DFT results

r2SCAN meta-GGA gives Mn4NiCuSe8 (F-43m) an elastic constant C11 of 91.2 GPa, an elastic constant C12 of 58.1 GPa and an elastic constant C44 of 31.4 GPa.
r²SCAN shifted to the HSE06 gap gives AlCr5Se8 (F-43m) a long-wavelength refractive index of 3.48, a high-frequency dielectric constant ε∞ of 12.1, a refractive index at a wavelength of 589 nm of 2.62, a photon energy at which the direct absorption coefficient reaches 1 μm⁻¹ of 1.27 eV, a theoretical absorption onset relative to the band gap of 0.41 eV and a photon energy at which the direct absorption coefficient reaches 10 μm⁻¹ of 1.30 eV.
r2SCAN meta-GGA gives Pd9MnSc2 (P4/mmm) a Sc 3d contribution to N(EF) in states per eV per Sc atom of 0.51, a Mn 3d contribution to N(EF) in states per eV per Mn atom of 0.30 and a Pd 4d contribution to N(EF) in states per eV per Pd atom of 0.66.
r2SCAN meta-GGA gives Ni6B2As (Immm) a n(As 4p) per atom summed over filled states of 3.7 and an occupied As 4p band center relative to the Fermi level of -6.03 eV.
r²SCAN with spin–orbit coupling predicts that C18H24Br4I2S8 (C2/m) has a r2SCAN band gap with spin-orbit coupling of 0.56 eV.
r2SCAN meta-GGA gives CoSc2P (P2_1/m) a bulk resistivity times mean free path along the axis where the product is largest of 88.1 ×10⁻¹⁶ Ω m².
r²SCAN+rVV10 predicts that C18H4F4N4S4 (P-1) has a n(S 3p) per atom summed over filled states of 3.7, an occupied S 3p band centre relative to the VBM of -4.82 eV, a n(F 2p) per atom summed over filled states of 5.0 and an occupied F 2p band centre relative to the VBM of -7.24 eV.
r2SCAN meta-GGA predicts that InVSc2N (P4/mmm) has a n(In 5p) per atom summed over filled states of 2.8, an occupied In 5p band center relative to the Fermi level of -2.11 eV, a n(N 2p) per atom summed over filled states of 4.3 and an occupied N 2p band center relative to the Fermi level of -4.49 eV.
r²SCAN+rVV10 shifted to the HSE06 gap gives Hg2SiTe4 (I-4) a theoretical absorption onset relative to the band gap of 0.12 eV, a photon energy at which the direct absorption coefficient reaches 10 μm⁻¹ of 2.13 eV, a direct absorption coefficient at 589 nm of 9.2 per μm and an ideal solar cell efficiency for a 0.5 μm thick absorber with direct absorption only of 29.1 %.
r²SCAN+U gives RaMn2Cm2O7 (I4/mmm) a mean Bader charge on radium atoms of 1.60 e, a mean Bader charge on manganese atoms of 1.77 e, an average QTAIM charge on Cm of 2.09 e and a mean Bader charge on oxygen atoms of -1.33 e.
r2SCAN meta-GGA gives Hf2ON2 (P1) a shear modulus G of 108 GPa, an E-modulus of 280 GPa, a negative ratio of transverse to axial strain of 0.29, a density ρ of 10.5 g/cc, a bulk modulus of 225 GPa and a universal anisotropy factor AU of 0.02.
r2SCAN meta-GGA gives TiHfSi2As2 (P4mm) a formation enthalpy of -0.69 eV/atom.
r2SCAN meta-GGA gives Sr2NiCu3As4 (P-4m2) a Sr 4d contribution to N(EF) in states per eV per Sr atom of 0.24, a Ni 3d contribution to N(EF) in states per eV per Ni atom of 1.19, a Cu 3d contribution to N(EF) in states per eV per Cu atom of 0.18, an As 4s contribution to N(EF) in states per eV per As atom of 0.036 and an As 4p contribution to N(EF) in states per eV per As atom of 0.50.
r2SCAN meta-GGA predicts that MAB phase manganese aluminium boride has a lightness in the CIE L*a*b* color space of 73, a CIELAB a* of 3, a CIELAB b* (+ yellow, − blue) of 1 and a chroma C* of 3.
r2SCAN meta-GGA gives Ba3Au2Sn7 (Cmmm) a mean Bader charge on barium atoms of 1.23 e, a mean Bader charge on gold atoms of -1.06 e and a mean Bader charge on tin atoms of -0.22 e.
r2SCAN meta-GGA predicts that Nb3W2Mo2 (P-1) has a bulk resistivity times mean free path along the axis where the product is largest of 9.03 ×10⁻¹⁶ Ω m².
r2SCAN meta-GGA gives Hf2FeB2 (P4/mbm) a principal component of the electric field gradient at the boron site of 0.31 ×10²¹ V/m², a quadrupole asymmetry parameter for boron of 0.72, an absolute value of eQV_zz/h at the boron nucleus of 0.302 MHz and a frequency of the uppermost B NQR line of 0.164 MHz.
r2SCAN meta-GGA predicts that Cu2IrY6 (Immm) has a density of states at the Fermi energy including spin-orbit interaction of 0.83 per eV per atom and a SOC-corrected cohesive energy of 4.61 eV/atom.
r²SCAN+rVV10 gives UBaRbSe4 (I4mm) an energy separation to the next valence band of the same spin of 0.17 eV.
r²SCAN+rVV10 gives Sr5As2OSe (Cmc2_1) a ratio of bulk to shear moduli (K/G) of 1.88, a longitudinal acoustic velocity of 3.96 km/s, a shear-wave speed cs of 2.21 km/s, a mean sound velocity vm of 2.46 km/s, a Debye characteristic temperature of 240 K and a κph,min of 0.50 W m-1 K-1.
r²SCAN with spin–orbit coupling predicts that C24H20BRb (I-42m) has a valence-band spin splitting of 0.00 meV and a CB spin splitting of 0.00 meV.
r2SCAN meta-GGA predicts that ZrTaAu (P4/nmm) has a shear modulus G of 59.7 GPa, an E-modulus of 159 GPa, a negative ratio of transverse to axial strain of 0.33, a density ρ of 13.5 g/cc, a bulk modulus of 157 GPa and a universal anisotropy factor AU of 0.27.
r²SCAN+U predicts that NpCoF6 (C2/m) has a theoretical electronic band gap of 2.05 eV.
r²SCAN+rVV10 gives CsDyCdTe3 (Cmcm) an elastic constant C44 of 8.9 GPa, an elastic constant C55 of 18.3 GPa and an elastic constant C66 of 15.0 GPa.
r2SCAN meta-GGA gives GaRhPu (P-62m) an absolute value of the spin moment μS at the Pu site (SOC included) of 4.43 μB.
r2SCAN meta-GGA gives SnMg3Tl4F12 (Im-3m) a principal component of the electric field gradient at the thallium site of 3.03 ×10²¹ V/m², a quadrupole asymmetry parameter for thallium of 0.00, a principal component of the electric field gradient at the magnesium site of -2.21 ×10²¹ V/m², a quadrupole asymmetry parameter for magnesium of 0.00, an absolute value of eQV_zz/h at the magnesium nucleus of 10.6 MHz and a frequency of the uppermost Mg NQR line of 3.19 MHz.
r2SCAN meta-GGA predicts that BiNbTi2 (P4/mmm) has an ε2 at 3 eV excluding the intraband (Drude) term of 11 and an ε2 at 5 eV excluding the intraband (Drude) term of 15.
r²SCAN+rVV10 gives Ag4BaTe3 (P4/mmm) a ratio of bulk to shear moduli (K/G) of 3.67, a longitudinal acoustic velocity of 3.04 km/s, a shear-wave speed cs of 1.36 km/s, a mean sound velocity vm of 1.53 km/s, a Debye characteristic temperature of 152 K and a κph,min of 0.36 W m-1 K-1.
r2SCAN meta-GGA predicts that CaPtGe (P21/c) has an optical absorption per unit volume of a small spherical particle in water between 400 and 700 nm of 19 μm²/μm³ and an optical absorption per unit volume of a small spherical particle in water between 700 and 1350 nm of 4.4 μm²/μm³.
r²SCAN+rVV10 predicts that CeK2Sb2S6 (C2/m) has an a-axis hole effective mass of 0.82 m0, a hole effective mass along b of 0.97 m0 and a hole effective mass mh* normal to the (001) plane of 9.0 m0.
r2SCAN meta-GGA gives NiNbB2 (Pnma) (remark: metallic, and in good metals electrons carry most of the heat) a ratio of bulk to shear moduli (K/G) of 1.52, a longitudinal acoustic velocity of 8.44 km/s, a shear-wave speed cs of 5.00 km/s, a mean sound velocity vm of 5.54 km/s, a Debye characteristic temperature of 777 K and a κph,min of 2.3 W m-1 K-1.
r2SCAN meta-GGA predicts that ZrPd6Sb (P4/mmm) has an optical absorption per unit volume of a small spherical particle in water between 400 and 700 nm of 11 μm²/μm³ and an optical absorption per unit volume of a small spherical particle in water between 700 and 1350 nm of 3.7 μm²/μm³.